ZrRu2O7 in P21, monoclinic | r2SCAN+rVV10 | maximum on-site magnetic moment: 1.12 Bohr magnetons | magnetisation μ0M: 0.00 T
Ca2Y2MnFeZr2O12 in Cc, monoclinic | r²SCAN | maximum on-site magnetic moment: 3.80 Bohr magnetons | magnetisation μ0M: 0.00 T | magnetic energy difference ΔE = E_other − EFM (lowest-energy other order): -89 meV per magnetic atom